First-principles data

LaAl3Si2 (space group P6/mmm) by r2SCAN => volume-specific absorption cross-section σ_abs/V of a small sphere in H₂O (400–700 nm) 9.7 μm²/μm³, volume-specific absorption cross-section σ_abs/V of a small sphere in H₂O (700–1350 nm) 3.4 μm²/μm³
NaLi2InBr6 (space group R3) by r2SCAN+rVV10 shifted to the HSE06 gap => n_⊥c (λ = 589 nm) 1.94, refractive index for 589 nm light polarised parallel to the c-axis 1.93
TlCoFeF6 (space group P-1) by HSE06 => size of the largest magnetic moment inside any iron atomic sphere 4.11 Bohr magnetons, size of the largest magnetic moment inside any cobalt atomic sphere 2.64 Bohr magnetons, size of the largest magnetic moment inside any fluorine atomic sphere 0.11 Bohr magnetons
WSb2O6 (space group P21) by r2SCAN + SOC => magnitude of the valence-band spin splitting 0.00 meV, valence-band spin-splitting constant 0.10 eV Å, spin-splitting energy ΔE (CB) 190 meV, spin-splitting coefficient α for conduction electrons 0.80 eV Å
Li4CrPo3O12 (space group P2) by r2SCAN => energy above the convex hull 152 meV atom⁻¹, cohesive energy 3.94 eV per atom, mass density 6.31 g/cm^3, SOC-corrected formation energy -1.317 eV per atom
Ba2Rh3Bi5 (space group Ibam) by r2SCAN+rVV10 => V/N 26.7 Å3/atom
Li2V6O13 (space group C2/m) by r2SCAN+U => reflectivity at 450 nm 15 %, reflectivity at 550 nm 16 %, reflectivity at 633 nm 18 %, reflectivity at 650 nm 18 %
BiRhBr6 (space group C2) by r2SCAN+rVV10 => V_zz(Bi) 9.99 ×10²¹ V/m², Bi quadrupolar asymmetry parameter η_Q 0.24, magnitude of C_Q(Bi) 102 MHz, Bi NQR frequency ν_NQR (highest line) 16.9 MHz, V_zz(Rh) 1.18 ×10²¹ V/m², Rh quadrupolar asymmetry parameter η_Q 0.90
Tl2HCl3 (space group P-1) by r2SCAN+rVV10 => effective mass of electrons 0.61 m_0
Y3CoAl3Si2 (space group P-62m) by r2SCAN => absorptive part of the interband relative permittivity at 3 eV 19, absorptive part of the interband relative permittivity at 5 eV 9.4
TlBr3 (space group R-3) by r2SCAN+rVV10 => basal-plane hole effective mass 1.9 m_0, hole eff. mass (c direction) 3.5 m_0
Ga(NH3)3F3 (space group P21/c) by r2SCAN+rVV10 => effective mass of electrons 0.50 m_0
K2SrIn7 (space group Cmcm) by r2SCAN => product of resistivity and electron mean free path along the least favourable axis 51.4 ×10⁻¹⁶ Ω m²
LaFePdSi2 (space group I-4m2) by r2SCAN + SOC => magnetic anisotropy constant K 0.38 MJ/m³, magneto-crystalline anisotropy energy E_MCA 0.21 meV per magnetic atom
C19H13N (space group P-1) by r2SCAN+rVV10 => heat of formation 0.03 eV per atom
BaZnInSn2 (space group I-4m2) by r2SCAN => Drude plasma frequency 4.12 eV, √⟨v_F²⟩ 8.98 ×10⁵ m/s, λ × ρ_0 28.1 ×10⁻¹⁶ Ω m², lowest plasma frequency ω_p 1.93 eV, ω_p,max 4.86 eV, product of bulk resistivity and mean free path (ρ_0λ) along the optimal axis 21.1 ×10⁻¹⁶ Ω m²